First-principles data

ordered Ta₀.₁Nb₀.₉ (1 1 0) in P4/mmm, tetragonal, slab thickness = 6.9 Å by HSE12s (remark: doubtful: it includes the strain energy of another functional's geometry) => specific surface energy 2.36 J/m2